DFT results

compound; space group; system; theory; remark; computed direct band gap [eV]; experimental value
39R-SiC; R3m; -; GFN1-xTB (tight binding); -; 2.942; SiC (3C, F-43m): smallest direct gap 6.0 eV (298 K)
InSSbTe2; #160; -; HSE06@PBE; doubtful: the step to a band edge, which was taken from another method's bands, may not hold here; 0.485; -
BiSbTe3; -; sheet, uniaxially strained in-plane by +1.5%, normal to a shortest lattice vector; GGA-PBE; -; 0.958; -
AsGePPb; #160; at a pressure of 4 GPa; PBE0; -; 2.056; -
Na2TiMoO6; R3; -; rSCAN; -; 2.389; -
O5SnW; #38; -; HSEsol; -; 1.641; -
BiSbSe4Tl2; #12; +2% isotropic strain within the (010) plane; HSEsol; doubtful: the gap is so narrow that the bands may be crossed or inverted; 0.043; -
BiNa2NbO6; #146; -; LDA; -; 1.579; -
InN3Sc2; #71; -1.2% isotropic strain within the (001) plane; HSE; -; 2.800; -
GaIn2O6Sc; #146; -; HSE; -; 4.231; -
Hf2ZrSnO8; P-4m2; -; GGA-PBEsol; -; 2.628; -
rutile GeO2; P42/mnm; +1.5% biaxial strain in the (001) plane; HSE; -; 2.605; unstrained GeO2 (rutile, P42/mnm): band gap 4.6 eV